{"compound": "Au3ScO6", "space_group": "P-1", "system": "O vacancy, site 2i at 0.32 0.65 0.67", "method": "HSE06", "(0/-) defect level above the top of the valence band [eV]": 1.99, "(0/-) defect level below the bottom of the conduction band [eV]": 0.54}
{"compound": "ordered Mg0.75Zn0.25O", "space_group": "Pmmm", "system": "substitutional nitrogen impurity at the oxygen site, crystallographic site 2s, (x, y, z) = (0.5, 0, 0.24)", "method": "HSE06", "(+/0) defect level above the top of the valence band [eV]": 0.69, "(+/0) defect level below the bottom of the conduction band [eV]": 4.18, "(0/-) defect level above the top of the valence band [eV]": 1.58, "(0/-) defect level below the bottom of the conduction band [eV]": 3.30}